Simulation summary

| crystal | system | method | net Hirshfeld charge on the Sn atom [e] | Hirshfeld charge on each 2-dimethylaminoethoxo ligand [e] | integrated spin density on the Sn atom (Hirshfeld partitioning) | Hirshfeld spin population on each 2-dimethylaminoethoxo ligand |
|---|---|---|---|---|---|---|
| gaseous Sn(dmae)2⁺ | doublet, cation of: bis(2-dimethylaminoethoxo)tin | ωB97X-D3(BJ) | 0.57 | 0.21 | 0.56 | 0.22 |